We ran r2SCAN+SOC on tetragonal Ta₄N₅ (space group I4/m, tetragonal) and found that its mean density of states in a window of roughly ±0.4 eV centred on EF is 0.178 states/eV per atom.

We ran r2SCAN on the Se_Cl defect in a sheet of ZrBrCl (with 25% selenium) (remark: doubtful) and found that its ionization potential (IP) is 4.85 eV.

We ran PET-OMat-S (machine-learned potential) on HfTi4MoN6 (space group C2/m) (remark: without LO-TO splitting) and found that its highest phonon wavenumber at q = 0 (without LO–TO splitting) is 632 1/cm.

We ran rev-vdW-DF2 on a 2D sheet of monoclinic Zr₂TaSnSe₈ (space group Pm, monoclinic) (2L) and found that its mean density of states in a window of roughly ±0.2 eV centred on EF is 0.263 states/eV per atom.

When tetragonal Ti₂Ni₂Al(100) surface (space group P4/mbm, tetragonal) (13.4-Å-thick slab) is calculated with HSE06, the electron work function is 3.85 eV.

Experiment gives undoped Ca2Nb2O7 (phase not stated) a band gap of 4.3 eV (powder). When the Fe_Nb defect in cubic pyrochlore Ca₂Nb₂O₇ (1 of 8 replaced) is calculated with HSE06 (remark: doubtful), the calculated width of the largest electronic gap close to EF is 0.649 eV.

We ran HSE06 on monoclinic K₂CdSbH(100) surface (space group P2₁/m, monoclinic) (21.2-Å-thick slab) and found that its calculated Eg^dir is 1.312 eV.

We ran PBEsol on monoclinic PdAu₃Al(001) surface (space group C2/m, monoclinic) (18.4-Å-thick slab) and found that its surface energy is 1.42 J m⁻².

We ran r2SCAN on Si substituting for Al in Au2Zn2Al (space group P2/c) (1 in 6) and found that its mean density of states in a window of roughly ±0.4 eV centred on EF is 0.271 states/eV per atom.

When Br substituting for N (site 2 of 2) in Ti4AlN3 (space group P63/mmc) (16.7% Br) is calculated with r2SCAN, the a-axis lattice constant is 3.029 Å, the cell length c is 24.91 Å, the avg. dopant–NN distance (6 neighbors) is 2.786 Å and the per-atom volume change ΔV/V0 is 9.956 %.

We ran r2SCAN on trigonal ScCo₂ZnGe₂ (space group P-3m1, trigonal) and found that its E_form is -0.35 eV atom⁻¹.

When the Ga_In defect (site 1 of 3) in tetragonal In₂S₃ (1 of 16 replaced) is calculated with r2SCAN, the energy of substitution is 0.32 eV.

We ran PBEsol on Co substituting for W in WAl5 (space group P6322) (25% Co) and found that its mean density of states in a window of roughly ±0.4 eV centred on EF is 0.333 states/eV per atom.

When the neutral V_La defect in tetragonal La₂Rh₄AgSb₃ (space group P-4m2, tetragonal) (supercell of 30 atoms) is calculated with HSE06, the mean density of states in a window of roughly ±0.4 eV centred on EF is 0.462 states/eV per atom.

When the neutral Cᵢ defect in tetragonal MgIn₂Bi (space group P4/mmm, tetragonal) (supercell of 32 atoms) is calculated with LDA, the mean density of states in a window of roughly ±0.4 eV centred on EF is 0.418 states/eV per atom.

We ran PBEsol on trigonal Na₂TeF₆ (space group P312, trigonal) and found that its mean clamped-ion dielectric constant is 2.277, its directionally averaged long-wavelength refractive index is 1.509 and its double refraction (ne − no) is -0.037.

We ran r2SCAN on a neutral Hg vacancy in MgCd2HgSe4 (space group Pmm2) (32-atom cell) and found that its mean radial shift ⟨Δr⟩ of the defect's first neighbours (negative if inward) is -0.212 Å and its maximum host-atom displacement is 0.241 Å.

When As substituting for P in SrHfP2O8 (space group C2/m) (1 in 6) is calculated with HSE06, the a-axis lattice constant is 8.438 Å, the unit-cell parameter b is 5.358 Å, the cell length c is 7.576 Å, the avg. dopant–NN distance (4 neighbors) is 1.678 Å and the per-atom volume change ΔV/V0 is 1.366 %.

We ran r2SCAN on the Sb_Ge defect (site 2 of 2) in tetragonal La₈PtGe₅ (space group I-4, tetragonal) (1 of 10 replaced) and found that its energy of substitution is -0.84 eV.

We ran PET-MAD-S 1.6 (machine-learned potential) on orthorhombic Sr₃AsBi (space group Pmmn, orthorhombic) and found that its lowest zone-center optical phonon frequency (negative if imaginary) is 25.61 1/cm.

When orthorhombic PtSbSe(010) surface (space group Pmn2₁, orthorhombic) (10.3-Å-thick slab) is calculated with HSEsol (remark: doubtful: it includes the strain energy of another functional's geometry), the surface energy is 1.42 J m⁻².

We ran r2SCAN+rVV10 on a neutral Cu-on-Se antisite (site 2 of 2) in YScCu2O2Se2 (space group P4mm) (32-atom cell, from the pure elements) and found that its E_form is 3.83 eV.

We ran HSE06 on a neutral Sr interstitial in SrRuAlO6 (space group P312) (27-atom cell) (remark: doubtful) and found that its calculated width of the largest electronic gap close to EF is 0.522 eV.

When the In_Zr defect in cubic ScZrRh₂ (space group Fm-3m, cubic) (1 of 8 replaced) is calculated with r2SCAN, the a-axis lattice constant is 6.492 Å, the avg. dopant–NN distance (8 neighbors) is 2.859 Å and the per-atom volume change ΔV/V0 is -0.280 %.

We ran PBEsol on tetragonal VPd₂Zn (space group P4/mmm, tetragonal) and found that its Debye characteristic temperature from elastic data is 409.9 K.

We ran BLYP on tetragonal CoNi₄ (space group I4/m, tetragonal) and found that its mean density of states in a window of roughly ±0.2 eV centred on EF is 1.329 states/eV per atom, its spin polarization ratio near the Fermi energy is -75.49 % and its maximum local spin moment is 1.676 μ_B.

When the Ru_Co defect in Heusler Co₂FeSi (1 of 16 replaced) is calculated with OFR2 (remark: doubtful: it includes the strain energy of another functional's geometry), the energy of substitution is 0.27 eV.

When Nb2TeS2 (space group Cm) is calculated with PBEsol, the calculated density is 6.164 g/cm^3, the mean distance to the closest neighbouring atom is 2.515 Å, the a-axis lattice constant is 14.45 Å, the unit-cell parameter b is 3.283 Å, the cell length c is 9.944 Å and the interaxial angle β in the conventional cell is 120.4 °.

We ran EV93 on the Tl_In defect in tetragonal InGaSn₂ (space group P4/mmm, tetragonal) (1 of 8 replaced) (remark: doubtful: the cells may differ in a second way, such as a distortion that only some of them made, so their differences needn't come from the stated change) and found that its mean density of states in a window of roughly ±0.4 eV centred on EF is 0.469 states/eV per atom.

When a neutral Mg-on-Pd antisite (site 1 of 3) in Ba2MgPd4In3 (space group P-4m2) (30-atom cell) is calculated with r2SCAN+D3(BJ), the mean density of states in a window of roughly ±0.4 eV centred on EF is 0.542 states/eV per atom.

When a neutral Ni vacancy (next to 8 Ni and 4 Sb) in HfNi6Sb (space group P4/mmm) (32-atom cell) is calculated with HSE06, the mean density of states in a window of roughly ±0.4 eV centred on EF is 0.343 states/eV per atom.

We ran PET-OMat-S (machine-learned potential) on rhombohedral V₃Mn₂Al₂ (space group R-3m, rhombohedral) and found that its bulk elastic modulus is 159 GPa.